Calculated properties

r²SCAN predicts that a Zn atom (bonded to 5 O; 3.42 Å from the defect) at interstitial H (charge -1; as H on metal; nearest metals In at 1.9 Å, In at 2.0 Å, Zn at 3.3 Å, Zn at 3.3 Å and Ga at 3.3 Å) in InGaZnO4 in the amorphous phase (remark: such values missed their lab check; a learned potential made the glass; usually not the lowest form at this charge) has a quadrupole coupling C_Q of ⁶⁷Zn of 20.2 MHz and a field-gradient asymmetry η of 0.55.